First-principles data

Compound	Case	Theory	Remark	Maximum vertical offset Δz of the film's O from its outermost cations (positive toward the electrode) [Å]
Ru/o-ZrO2/Ru stack in short circuit ((111)-oriented Pca2_1 film, (0001)-oriented metal)	6 cation planes thick, hcp Ru strained to fit the film, abrupt single-domain model, polarization counted from cubic fluorite, with 1/2 F added for each outermost cation at its top interface, polarized toward the top interface, at the interface that the polarization points toward	r2SCAN+rVV10	not checked against measurements; the film became distorted at an interface; the film reconstructed here	0.98